DFT results

Compound, Space group, Method, Remark, Incompressibility [GPa]
InNaP, "P-1, #2", SevenNet-l3i5 (machine-learned potential), -, 27
BeTe2Zn, "Pmc21, #26", r2SCAN, -, 55
Cl2Ni3O10Se4, "C2/m, #12", PBEsol, not the ground state, 46
GaAl4AsSb4, Imm2, PBEsol, -, 56
MgSc2B6, P6/mmm, r2SCAN, -, 182
Pt4Cu5, I4/mmm, EAM (force field), -, 181
HfZr5AlAs2, Amm2, PBEsol, -, 128
Cu2FePt3, "Cmmm, #65", r2SCAN, -, 215
HgS4SeZn4, "Imm2, #44", Stillinger-Weber (force field), -, 79
Bi2Cs3K2Li, "R-3m, #166", r2SCAN, -, 11
Hf3Mo2Pd, "Cmmm, #65", PBEsol, -, 172
Cd6ZnSe3Te4, Cm, PBEsol, -, 47
Rb4Zn2PbSn, Amm2, r2SCAN, -, 14
Al5Co2Ir2Ni, "P2/m, #10", PET-OMat-S (machine-learned potential), -, 188
AsBa3La3P2Se3, "Cm, #8", MACE-MPA-0 (machine-learned potential), -, 52
Ti4CP2N, P-3m1, PET-OMAD-S (machine-learned potential), -, 193
AgInSrZn2, "Imm2, #44", SevenNet-0 (machine-learned potential), -, 44
CdNbO6V, "Amm2, #38", SG4, -, 60
AlIrMgRh, "F-43m, #216", vdW-DF2, -, 148
ordered InTe0.5S0.5, "Pmn21, #31", PBEsol, -, 29
AuIn4La12Pd, "P-62m, #189", HISS, -, 37
ZrVSe4, P2/m, rVV10, -, 39
AlGa3Pd3Sr2Zn, "Cm, #8", PET-OMat-S (machine-learned potential), -, 70
AlRh2W, "P4/mmm, #123", PBEsol, -, 263